amorphous Al2O3 with 7.2 OH per nm², trimethylindium adsorbed on a full inhibitor layer of aniline (bound by aniline + OH* → C6H6N* + H2O; 4.5 per nm²), less one molecule per cell,, 1.11 nm² cell by ωB97M-V//r²SCAN+rVV10 (remark: not checked against measurements; one patch of a glass that a learned potential made; the slab has a lower form) => molecular adsorption energy (negative if bound) -1.25 eV
bare TiN(100) surface, reaction [C4H9S]* + InMe3 → Me* + [C4H9S]InMe2 (InMe3 = trimethylindium) at a full inhibitor layer of butanethiol (bound by BuSH → C4H9S* + ½ H2; 5.6 per nm²), less one molecule per cell,, 1.78 nm² cell by optB88-vdW//r²SCAN+rVV10 (remark: not checked against measurements; from a constrained structure, not a true saddle; the products lie above the transition state; the reference layer relaxed to a lower form; the top may be a constrained point on the way into the layer) => ΔE‡ relative to the separated reactants -0.06 eV
Si(100)-2×1 fully covered by H–Si–Si–OH dimers with the same orientation along the row, HfCl4 adsorbed on a full inhibitor layer of (dimethylamino)trimethylsilane (bound by SiMe3(NMe2) + H* → SiC3H9* + C2H7N; 3.4 per nm²), 1.18 nm² cell by r²SCAN+rVV10 => closest Hf···C contact, Hf of the molecule to C of an inhibitor 3.86 Å, Hf height of the precursor above the pristine layer's top heavy atom 3.1 Å
bare Rh(111) surface, reaction MoO2Cl2 → MoOCl2* + O* at a full inhibitor layer of aniline (bound by aniline → C6H6N* + ½ H2; 3.0 per nm²), 0.99 nm² cell, gas at 10 Pa by transition-state theory on rev-vdW-DF2//r²SCAN+rVV10 (remark: not checked against measurements; an unconfirmed saddle; its electronic state is in doubt; r2SCAN+rVV10's magnetism here may be an artefact; the product can fall back, so it assumes a further step that takes 1 s; with estimated vibrations) => log10 of net reaction events per site per second at 250 °C, disregarding competing reactions -14.6, log10 of net reaction events per site per second at 400 °C, disregarding competing reactions -14.3, log10 of net reaction events per site per second at 550 °C, disregarding competing reactions -14.0
bare Pt(111), tricarbonyl(trimethylenemethane)ruthenium adsorbed on a full inhibitor layer of pyridine (bound by pyridine → C5H4N* + ½ H2; 4.2 per nm²), 1.67 nm² cell by rev-vdW-DF2//r²SCAN+rVV10 (remark: not checked against measurements) => molecular adsorption energy (negative if bound) -0.43 eV
hydroxylated hexagonal La₂O₃(0001) (10.0 OH/nm²), reaction O-H* + HfCp(NMe2)3 → O-Hf(NMe2)3* + CpH (HfCp(NMe2)3 = (cyclopentadienyl)tris(dimethylamido)hafnium), 1.20 nm² cell by HSE06-D3(BJ)//r²SCAN+rVV10 (remark: r2SCAN+rVV10 missed its lab check on barriers; a lower path may exist; includes a rearrangement of the surface; other bonds change too; the slab has a lower form; the surface has many forms, and lower ones may exist) => E_a from the adsorbed state 0.72 eV
bare Co(0001) surface, reaction Ru(EtCp)2 → C14H17Ru* + H* (by C-H scission; Ru(EtCp)2 = bis(ethylcyclopentadienyl)ruthenium) at a full inhibitor layer of butanal (bound by butanal → C4H7O* + ½ H2; 6.1 per nm²), less one molecule per cell,, 1.47 nm² cell, gas at 10 Pa by transition-state theory on rev-vdW-DF2//r²SCAN+rVV10 (remark: not checked against measurements; the reference layer relaxed to a lower form; with estimated vibrations) => log10 of the rate constant from the adsorbed state in s⁻¹ at 250 °C -1.4
amorphous TiO₂ (4.1 OH/nm²) after O-H* + RuCpEt(CO)2 → O-Ru(C₅H₅)(CO)₂* + C₂H₆, H2 adsorbed, 1.46 nm² cell by transition-state theory on HSE06-D3(BJ)//r²SCAN+rVV10 (remark: not checked against measurements; one patch of a glass that a learned potential made) => log10 of the first-order rate constant for molecular desorption in s⁻¹ at 150 °C 12.9, log10 of the first-order rate constant for molecular desorption in s⁻¹ at 250 °C 13.0, log10 of the first-order rate constant for molecular desorption in s⁻¹ at 350 °C 13.0, log10 of the first-order rate constant for molecular desorption in s⁻¹ at 450 °C 13.0
bare W(110) surface, reaction C6H9* + H2 → BuCCH + H* at a full inhibitor layer of 1-hexyne (bound by BuCCH → C6H9* + ½ H2; 5.4 per nm²), 1.48 nm² cell by optB88-vdW//r²SCAN+rVV10 (remark: r2SCAN+rVV10 missed its lab check on layers' densities and losses) => energy of the adsorbed products relative to the separated reactants -1.24 eV, ΔE, separated reactants → separated products 2.66 eV, net reaction energy with reactants and products at infinite separation and the surface annealed 2.43 eV, desorption energy E_des of the gas-phase product 3.91 eV
bare Mo(110), reaction MoO2Cl2 → MoO2Cl2* (between the inhibitors) at a full inhibitor layer of butanethiol (bound by BuSH → C4H9S* + ½ H2; 5.9 per nm²), less one molecule per cell,, 1.54 nm² cell by optB88-vdW//r²SCAN+rVV10 (remark: not checked against measurements; the top may be a constrained point on the way into the layer) => ΔE‡ relative to the separated reactants -0.64 eV
amorphous HfO2 with 6.7 OH per nm², HfCl4 adsorbed on a full inhibitor layer of dichlorodimethylsilane (bound by SiMe2Cl2 + H* → SiC2H6Cl* + HCl; 3.3 per nm²), 1.19 nm² cell by ωB97M-V//r²SCAN+rVV10 (remark: not checked against measurements; one patch of a glass that a learned potential made) => molecular adsorption energy (negative if bound) -0.81 eV
native oxide of Co metal (wurtzite CoO(0001) model, 5.7 bridging OH groups per nm²), reaction Ru(tmm)(CO)3 → Ru(tmm)(CO)2* + CO (Ru(tmm)(CO)3 = tricarbonyl(trimethylenemethane)ruthenium) at a full inhibitor layer of 3-hexyne (bound by hexyne + H* → C6H11*; 2.8 per nm²), less one molecule per cell,, 1.40 nm² cell by optB88-vdW//r²SCAN+rVV10 (remark: not checked against measurements; this method nearly closes the oxide's gap) => energy of the adsorbed products relative to the separated reactants 0.28 eV, ΔE, separated reactants → separated products 0.28 eV
bare CoSi2(111), ending in a Si-Co-Si trilayer, inhibitor layer of aniline (bound by aniline → C6H6N* + H*), 1.10 nm² cell by r²SCAN+rVV10 (remark: this method missed its lab check on layers' densities and losses) => areal density at saturation (limit: no sites left, or further molecules bound more than 0.6 eV less strongly than the first) 3.6 molecules per nm²
disordered RuO2 layer on Ru(0001), with 3.8 OH per nm² (a model of ruthenium's native oxide), tetrakis(dimethylamido)titanium adsorbed, 1.57 nm² cell by r²SCAN+rVV10 (remark: includes a change of the surface's moments; includes a rearrangement of the surface; one patch of a glass that a learned potential made) => dipole moment change per cell upon adsorption (positive end outward = positive) 1.13 e Å, work function change ΔΦ on adsorption -1.29 eV, adsorption-energy ZPE correction 0.20 eV, entropy change on adsorption (harmonic approximation, 250 °C, 1 bar) -296 J/(mol K)
bare Ru(0001) surface, tricarbonyl(trimethylenemethane)ruthenium adsorbed on a full inhibitor layer of FC6H4NH2 (bound by FC6H4NH2 → C6H5NF* + ½ H2; 2.5 per nm²), less one molecule per cell,, 1.57 nm² cell by r²SCAN+rVV10 (remark: not checked against measurements; it binds more strongly between the inhibitors) => molecular adsorption energy (negative if bound) -0.56 eV
H-capped germanium (100)-(2×1) surface, one H on each atom of the dimers, bis(ethylcyclopentadienyl)ruthenium adsorbed, 1.28 nm² cell by optB88-vdW//r²SCAN+rVV10 (remark: not checked against measurements) => molecular adsorption energy (negative if bound) -0.86 eV
amorphous MoO3 with 4.1 OH per nm² (a model of molybdenum's native oxide), (1-ethyl-1,4-cyclohexadiene)(ethylbenzene)ruthenium adsorbed, 1.46 nm² cell by r²SCAN+rVV10 (remark: one patch of a glass that a learned potential made) => dipole moment change per cell upon adsorption (positive end outward = positive) 1.92 e Å, adsorption-energy ZPE correction 0.14 eV, entropy change on adsorption (harmonic approximation, 250 °C, 1 bar) -210 J/(mol K)
bare Cu(111), reaction [C2H3O2]* + Ru(chd)(CO)3 → [C2H3O2]Ru(chd)(CO)2* + CO (Ru(chd)(CO)3 = tricarbonyl(1,3-cyclohexadiene)ruthenium) at a full inhibitor layer of acetic acid (bound by AcOH → C2H3O2* + ½ H2; 6.7 per nm²), less one molecule per cell,, 1.48 nm² cell by optB88-vdW//r²SCAN+rVV10 (remark: not checked against measurements) => energy of the adsorbed products relative to the separated reactants 0.89 eV, ΔE, separated reactants → separated products 0.91 eV
AlN(0001), with NH2 on three in four of the top Al atoms and NH3 on the rest, reaction N-H* + Si(nPr)(OMe)3 → N-Si(nPr)(OMe)2* + MeOH (Si(nPr)(OMe)3 = trimethoxy(propyl)silane), 1.00 nm² cell, gas at 10 Pa by transition-state theory on HSE06-D3(BJ)//r²SCAN+rVV10 (remark: r2SCAN+rVV10 missed its lab check on sticking probabilities; a higher saddle may lie on the way; an unconfirmed saddle; from a constrained structure, not a true saddle; the polar slab has an unscreened field) => log10 of net reaction events per site per second at 150 °C, disregarding competing reactions -21.3, log10 of net reaction events per site per second at 250 °C, disregarding competing reactions -18.2, log10 of net reaction events per site per second at 350 °C, disregarding competing reactions -16.1, log10 of net reaction events per site per second at 450 °C, disregarding competing reactions -14.6
amorphous Ta₂O₅ film surface with an areal OH density of 4.7/nm², dicarbonyl(methylcyclopentadienyl)(nitrosyl)molybdenum adsorbed, 1.27 nm² cell by r²SCAN+rVV10 (remark: not checked against measurements; one patch of a glass that a learned potential made; the slab has a lower form) => molecular adsorption energy (negative if bound) -1.30 eV
bare c-TaN(100) (distorted), inhibitor layer of butylphosphonic acid (bound by BuPO3H2 → PC4H10O3* + ½ H2), 1.54 nm² cell, 0.6 molecules per nm² by r²SCAN+rVV10 (remark: its electronic state is in doubt; r2SCAN+rVV10's magnetism here may be an artefact) => average O-Ta distance in the surface bonds 2.11 Å, average Bader charge on each molecule's largest adsorbed fragment -0.75 e, change in the surface-normal dipole moment per cell compared with the uninhibited surface, positive if its positive end is on the vacuum side 0.37 e Å
Si0.5Ge0.5(100)-(2×1), with one H on each dimer atom versus methylated amorphous SiO2 (a model of SiOCH), with 2.8 Si-CH3 and 1.4 OH per nm², initial uptake of bis(ethylcyclopentadienyl)ruthenium with no inhibitor, precursor at 10 Pa by transition-state theory on r²SCAN+rVV10 (no better than guessing on published processes) (remark: this method missed its lab check on sticking probabilities; first steps on ideal surfaces, not a film's selectivity; one patch of a glass that a learned potential made; the slab may have a lower form; this approach missed its lab check on selectivity; uptake on SiOCH may be too high) => uptake-rate ratio, H-terminated SiGe over SiOCH, as log10, at 250 °C 1.0, uptake-rate ratio, H-terminated SiGe over SiOCH, as log10, at 350 °C 0.2
amorphous WO3 with 4.1 OH per nm² (a model of tungsten's native oxide), carrying the product of O-H* + Ru(dmpd)2 → O-Ru(dmpd)* + Hdmpd, reaction Ru(dmpd)* + H2 → RuH* + Hdmpd, 1.46 nm² cell by r²SCAN+rVV10 (remark: one patch of a glass that a learned potential made; the precursor's own reaction is doubtful) => d_TS(H–C) of the bond formed in the reaction 1.63 Å, d_TS(Ru–H) of the bond formed in the reaction 1.61 Å, H-H distance at the transition state, for a bond that the reaction breaks 1.71 Å, Ru-C interatomic distance at the TS geometry (min. of 5 bonds broken in the reaction) 2.14 Å, longest of the 5 scissile Ru–C bond lengths in the TS geometry 2.27 Å, TS imaginary frequency (lower bound) 593 cm^-1
hydroxylated monoclinic ZrO2(-111), with 4.5 bridging OH per nm², carrying the product of O-H* + Ru(PhEt)(Et-chd) → O-Ru(PhEt)(Et-chd·H)*, reaction Ru(PhEt)(Et-chd·H)* + H2 → Ru(Et-chd·H)(H2)* + PhEt (with further changes of bonds, with the co-reactant's H-H bond parted), 1.33 nm² cell, gas at 10 Pa by transition-state theory on rev-vdW-DF2//r²SCAN+rVV10 (remark: not checked against measurements; a lower path may exist; an unconfirmed saddle; other bonds change too; the saddle may be that of another motion; with estimated vibrations) => log10 of the rate constant from the adsorbed state in s⁻¹ at 250 °C -2.6